DFT results

clean (100)-oriented TiN surface, tetrakis(dimethylamido)molybdenum adsorbed on a full inhibitor layer of acetylacetone (enol) (bound by Hacac → C5H7O2* + ½ H2; 3.4 per nm²), less one molecule per cell,, cell footprint 1.78 nm² by r2SCAN+rVV10 => shortest hydrogen–titanium distance, from the molecule to the surface 2.77 angstrom, vertical position of the precursor's Mo atom relative to the topmost non-hydrogen atom of the unperturbed layer, positive above 2.2 angstrom, Bader charge of the adsorbate 0.05 e